DFT results

1. Ga₂O₃ (amorphous), Ga atom (bonded to 5 O; to 4 O without the defect; 2.53 Å from the defect) at interstitial H (charge -1; as a hydroxyl; nearest metals Ga at 2.4 Å, Ga at 2.5 Å, Ga at 2.5 Å, Ga at 2.6 Å and Ga at 2.7 Å): HSE06 on r2SCAN geometries (remark: such values missed their lab check; a learned potential made the glass; metals trap two of the electrons, and in HSE06 such forms are almost never as stable as charge +1; includes a lasting rearrangement of the glass) ⁷¹Ga quadrupolar coupling constant C_Q 13.4 MHz
2. gas-phase dissociative electron attachment e⁻ + InMe(nBu) → InMe⁻ + nBu: r2SCAN-D4//ωB97X-D3(BJ) (remark: not checked against measurements) thermochemical threshold Eth(0 K) 0.59 eV
3. gaseous Co(CO)(NO), name: carbonyl(nitrosyl)cobalt: PBE0-D3(BJ)//ωB97X-D3(BJ) (remark: not checked against measurements) adiabatic IE 7.45 eV, vertical first electron affinity 1.02 eV, adiabatic electron affinity EA_ad 1.53 eV
4. cubic BP, point defect Ti_B: DFT-HSE06 (remark: less sure for a partly filled d or f shell; this method missed its lab check) (+/0) CTL above the VBM 1.18 eV, (+/0) CTL below the CBM 0.78 eV
5. TiN [Fm-3m], free-standing 0.42 nm thick (100) film, 2 atomic layers, 300 K, current along [001]: DFT-r2SCAN (remark: not checked against measurements) ballistic conductance per unit width for a Fermi level shift of -0.2 eV 6.47 G₀/nm, ballistic conductance per unit width for a Fermi level shift of -0.1 eV 6.18 G₀/nm, ballistic conductance per unit width for a Fermi level shift of +0.1 eV 8.34 G₀/nm, ballistic conductance per unit width for a Fermi level shift of +0.2 eV 9.18 G₀/nm
6. amorphous indium-gallium oxide (1:2 In:Ga), Ga atom (bonded to 4 O; 3.66 Å from the defect) at an O vacancy (charge 0; the missing O was bonded to 4 In; nearest metals In at 1.9 Å, In at 2.1 Å, In at 2.2 Å, Ga at 3.3 Å and In at 3.6 Å): LAK on r2SCAN geometries (remark: such values missed their lab check; a learned potential made the glass) ⁷¹Ga quadrupolar coupling constant C_Q 19.8 MHz
7. amorphous In-Zn oxide (In:Zn = 1:3), H atom (neighbours Zn at 1.76 Å (which has 3 O), In at 1.85 Å (5 O); nearest O at 2.54 and 2.71 Å) at an O vacancy holding two H (charge +2; as one H on metal and a hydroxyl; the missing O was bonded to 3 In and 1 Zn; nearest metals Zn at 2.1 Å, In at 2.1 Å, In at 2.2 Å, In at 2.7 Å and Zn at 2.8 Å): HSE06 on r2SCAN geometries (remark: such values missed their lab check, which had only other elements; a learned potential made the glass) ²H quadrupolar coupling constant (C_Q) 0.054 MHz, asymmetry ηQ of the quadrupole coupling tensor 0.48
8. Si, Ge_Si–Zn_Si pair, charge -1, spin 1/2, about Cs symmetry, nucleus: Si with 4 Si at 2.35 to 2.36 Å, 3.81 Å from the atom with the most spin: DD-PBE0 on HSE06 geometries (remark: sensitive to the k-mesh) spin density integrated over the atom's Voronoi cell 0.031 electrons
9. IrAl(110) slab with Al/Ir termination and a C₂H₅ adsorbate layer, 1.02 nm² cell: RPBE//rev-vdW-DF2 (remark: not checked against measurements; a forced packing, past saturation) adsorbate formation energy averaged over the layer, 9.8 nm⁻², with chemical potentials set by CH₄(g) and H₂(g) 3.13 eV
10. monoclinic ZrO₂ [P2₁/c, #14], point defect F_O, charge +1, on the O site with 3 Zr at 2.05 to 2.16 Å, atom: O with 4 Zr at 2.12 to 2.30 Å, 4.3 Å from the defect: DFT-r2SCAN O Bader charge q (ground state) -1.35 e, Bader charge difference Δq of O (defective minus pristine crystal) 0.01 e
11. alpha-Al₂O₃ [R3̄c, #167], point defect C_Al, neutral, 1 unpaired electron, C relaxed off the site: DFT-r2SCAN carbon–oxygen separation (3 closest O atoms neighbouring C or its initial position) 1.41 angstrom, C–O stretching force constant for the 3 nearest O atoms among the neighbors of C and of its initial site 14.5 eV/Å², interatomic distance between C and the 4th through 6th closest of the oxygen atoms adjacent to it or to its unrelaxed position 2.61 angstrom, C–O bond-stretching force constant (4th to 6th closest O atoms among the neighbours of C and of its original site) 0.1 eV/Å²
12. a-InGaZnO₄ (cooling rate 3 K/ps), Zn atom (bonded to 4 O; 3.74 Å from the defect) at an O vacancy (charge 0; the missing O was bonded to 1 In, 1 Ga and 2 Zn; nearest metals Ga at 1.6 Å, Zn at 1.9 Å, Zn at 2.5 Å, In at 2.5 Å and Ga at 3.5 Å): LAK on r2SCAN geometries (remark: such values missed their lab check; a learned potential made the glass) C_Q(⁶⁷Zn) 27.4 MHz